Computed values

Calculations on Ta2AuCuSe5 (Cmcm, No. 63) with r2SCAN+rVV10 yield a D_calc of 8.09 g/cm^3, an energy above the convex hull of competing phases of 223 meV atom⁻¹, a cohesive energy of 4.72 eV/atom and an electronic DOS g(E_F) of 0.33 per eV per atom.
Calculations on Bi3Sb5Te3Se9 (P21/m, No. 11) with r2SCAN+rVV10 yield a D_calc of 6.42 g/cm^3 and a cohesive energy of 2.94 eV/atom.
With r2SCAN+U, we obtain for FeO2 (I-42d, No. 122) a D_calc of 3.31 g/cm^3 and an energy above the convex hull of competing phases of 449 meV atom⁻¹.
With r2SCAN meta-GGA, we obtain for ordered In0.25Ga0.75N (Cm, No. 8) a D_calc of 6.41 g/cm^3, an energy above the convex hull of competing phases of 24 meV atom⁻¹ and a cohesive energy of 4.25 eV/atom.
Calculations on SrTiNb2N5 (P21/m) with r2SCAN meta-GGA yield a D_calc of 5.28 g/cm^3, an energy above the convex hull of competing phases of 21 meV atom⁻¹, a cohesive energy of 6.15 eV/atom and an electronic DOS g(E_F) of 0.15 per eV per atom.
With r2SCAN meta-GGA, we obtain for Ta3Ni3K3SiO17 (P3m1, No. 156) a D_calc of 6.53 g/cm^3 and a cohesive energy of 5.64 eV/atom.
With r2SCAN+rVV10, we obtain for TiAlS3 (Cm, No. 8) a D_calc of 3.15 g/cm^3, an energy above the convex hull of competing phases of 41 meV atom⁻¹, a cohesive energy of 5.00 eV/atom and an electronic DOS g(E_F) of 0.32 per eV per atom.
Calculations on CdCaSe2 (Pmn21, No. 31) with r2SCAN meta-GGA yield a D_calc of 4.65 g/cm^3, an energy above the convex hull of competing phases of 39 meV atom⁻¹ and a cohesive energy of 3.56 eV/atom.